Calculated properties

| compound | space group | system | method | n-type zT_max at 600 K with κ_lat extrapolated from 300 K |
|---|---|---|---|---|
| ordered MgTe0.8S0.2 | I-4 | temperature: 600, bands: hse06, carriers: electrons, doping: 19 | derived from AMSET without the carriers' screening of phonons (r²SCAN's bands fitted to HSE06's, with spin-orbit coupling), and from the phonons' Boltzmann equation (r²SCAN+rVV10) | 0.101 |